We ran HSE06 on the point defect Va_Al^{0} in Ti2ZnAl in P4/mmm (vs. pure elements, 32 atoms/cell) (remark: doubtful: it includes the strain energy of another functional's geometry) and found that its energy of formation is 3.21 eV. When the point defect Va_Ru^{0} in Ru2GaP in P4/mmm (vs. pure elements, 32 atoms/cell) is calculated with LDA (remark: doubtful: it includes the strain energy of another functional's geometry), the energy of formation is 1.66 eV. When the point defect Va_Te^{0} (site 2 of 8) in W2MoVTe8 in P3m1 (vs. pure elements, 36 atoms/cell) is calculated with HSE06 (remark: doubtful: it includes the strain energy of another functional's geometry), the energy of formation is -0.38 eV. When the point defect I_Te^{0} in HfTeHI in R3m (vs. pure elements, 28 atoms/cell) is calculated with MACE-MPA-0+D3(BJ) (machine-learned potential), the energy of formation is -0.55 eV. We ran PBEsol on the point defect Va_Hf^{0} in rocksalt HfC (54-atom simulation cell, C-rich chemical potentials) (remark: doubtful: the cell's symmetry or starting geometry may have kept it from a lower structure) and found that its energy of formation is 7.78 eV. When the point defect Va_W^{0} in W2Mo2Ir3Pt in Pmm2 (vs. pure elements, 32 atoms/cell) is calculated with r²SCAN, the energy of formation is 3.26 eV. We ran PET-OMat-S (machine-learned potential) on the point defect Va_Ni^{0} in PtPd4Ni4 in I4/mmm (vs. pure elements, 27 atoms/cell) and found that its energy of formation is 1.22 eV. When the point defect O_i^{0} in ordered WS1.5Se0.5 in Imm2 (vs. pure elements, 24 atoms/cell) is calculated with PBEsol (remark: doubtful: it includes the strain energy of another functional's geometry), the energy of formation is -0.03 eV. When the point defect Va_Mg^{0} in Mg2GeSi2O8 in C2/m (vs. pure elements, 26 atoms/cell) is calculated with HSE06, the energy of formation is 8.87 eV. We ran PBEsol on the point defect Ge_Al^{0} (4-fold site) in LaAgAl4Ge2 in R-3m (vs. pure elements, 32 atoms/cell) and found that its energy of formation is 0.83 eV. We ran PBEsol on the point defect Ir_Ta^{0} in TaIrCo6 in P4/mmm (vs. pure elements, 32 atoms/cell) and found that its energy of formation is 1.25 eV. We ran r²SCAN on the point defect Va_Bi^{0} in Ti2MoBi in P4/mmm (vs. pure elements, 32 atoms/cell) and found that its energy of formation is 1.13 eV. We ran HSE06 on the point defect Va_Bi^{0} in Ba3Bi4O12 in Im-3 (vs. pure elements, 38 atoms/cell) (remark: doubtful: it includes the strain energy of another functional's geometry) and found that its energy of formation is 7.54 eV. We ran MS0 on the point defect Va_Pt^{0} (site 3 of 3) in PdPt3Ge2 in Pmc21 (vs. pure elements, 24 atoms/cell) (remark: doubtful: it includes the strain energy of another functional's geometry) and found that its energy of formation is 0.33 eV. When the point defect Va_Al^{0} (site 2 of 2) in ordered In0.25Al0.75N in Amm2 (vs. pure elements, 32 atoms/cell) is calculated with r2SCAN+D3(BJ)-ATM, the energy of formation is 8.97 eV. We ran PBEsol on a neutral Ta-on-Nb antisite in TaNb2Rh3 in P4/mmm (24-atom cell, from the pure elements) and found that its energy of formation is -0.10 eV. When the point defect Va_Fe^{0} in TaRuFeAl in F-43m (vs. pure elements, 32 atoms/cell) is calculated with r²SCAN, the energy of formation is 1.98 eV. When a neutral Ni vacancy (site 1 of 3) in MoNi7 in P-6m2 (24-atom cell, Mo-rich) is calculated with optB86b-vdW (remark: doubtful: it includes the strain energy of another functional's geometry), the energy of formation is 1.42 eV. We ran PBEsol on the point defect Va_S^{0} (site 1 of 4) in ordered Cd0.25Zn0.75S in Cm (vs. pure elements, 32 atoms/cell) and found that its energy of formation is 3.17 eV. When the point defect Va_Al^{0} (14-fold site) in VNi2Al3 in P4/mmm (vs. pure elements, 24 atoms/cell) is calculated with LDA (remark: doubtful: it includes the strain energy of another functional's geometry), the energy of formation is 3.25 eV. When a neutral Cu-on-Si antisite in Cu2SiTe3 in Cm (30-atom cell, from the pure elements) is calculated with AM05 (remark: doubtful: it includes the strain energy of another functional's geometry), the energy of formation is 0.43 eV. When the point defect Va_Al^{0} (4-fold site) in La2Pd4GaAl3 in C222 (vs. pure elements, 30 atoms/cell) is calculated with PBEsol, the energy of formation is 1.87 eV. When the point defect Sn_i^{0} in Sn3Ge5Se3Te5 in Pm (vs. pure elements, 32 atoms/cell) is calculated with optB88-vdW (remark: doubtful: it includes the strain energy of another functional's geometry), the energy of formation is 1.88 eV. We ran r²SCAN on a neutral O interstitial in NiCO3 in R-3c (40-atom cell, from the pure elements) (remark: not the ground state) and found that its energy of formation is 3.64 eV.